| Compound | Space group | System | Functional | Result | experimental value |
|---|---|---|---|---|---|
| hexagonal CuGaO2 (copper(I) gallium oxide) | P-6m2 | - | MACE-MPA-0 (machine-learned potential) | lowest optical-branch frequency at the BZ center (negative for an imaginary mode) 92.39 cm^-1 | - |
| tetragonal Bi2MnFeO6 | P4/mmm | under an applied pressure of 16 GPa | SevenNet-0 (machine-learned potential) | mean atomic volume 11.3 Å³/atom | - |
| chalcopyrite zinc tin diarsenide | I-42d | - | DFT-PBEsol | ΔEf -0.15 eV/atom | formation enthalpy -58.6 kJ/mol, or -0.152 eV/atom |
| In3TeSeS | - | atomically thin sheet | rSCAN | CBM depth below vacuum 4.27 eV | - |